Ca on Al's site next to S on N's site in wurtzite AlN [P63mc] (charge +1, spin 1/2, about Cs symmetry, nucleus: S with 3 Al at 2.18 to 2.19 Å and 1 Ca at 2.47 Å, part of the defect, 3.52 Å from the atom with the most spin) was studied in HSE (remark: the isotropic part lacks core polarization), where its smallest-magnitude principal component of A(³³S) equals 0.39 MHz, its ³³S principal hyperfine coupling constant of intermediate magnitude equals -0.84 MHz and its ³³S principal hyperfine coupling constant of largest magnitude equals -0.84 MHz.

A sulfur dopant on an oxygen site next to a magnesium dopant on a hafnium site in monoclinic HfO2 [#14] (charge -1, spin 1/2, on the O site with 3 Hf at a mean 2.08 Å, about C1 symmetry, nucleus: S with 1 O at 2.31 Å, 1 Mg at 2.36 Å and 3 Hf at 2.47 to 2.88 Å, part of the defect and with the most spin) was studied in HSE (remark: this charge is never the stable one; the isotropic part lacks core polarization), where its smallest-magnitude principal component of A(³³S) equals 14.6 MHz, its ³³S principal hyperfine coupling constant of intermediate magnitude equals 15.4 MHz and its ³³S principal hyperfine coupling constant of largest magnitude equals 166 MHz.